{"formula": "Sn3Ge2SiN8", "sg": "Cm", "case": "neutral Si(Sn) center (4-fold site), 28-atom cell, from the pure elements", "xc": "HSE06 hybrid DFT", "remark": "doubtful: it includes the strain energy of another functional's geometry", "E_f [eV]": -1.64}
{"formula": "Mg4Bi3", "sg": "I-43d", "xc": "r²SCAN+SOC", "density of states N(E) averaged over approximately E_F ± 0.4 eV [states/eV per atom]": 0.393}
{"formula": "CuZn2Al", "sg": "I4/mmm", "case": "neutral Va(Zn) center, 36-atom cell, from the pure elements", "xc": "GGA-PBEsol", "E_f [eV]": 0.51}
{"formula": "NiCo3Al2", "sg": "P4/mmm", "xc": "HSE06 hybrid DFT", "computed E_g [eV]": 0.00}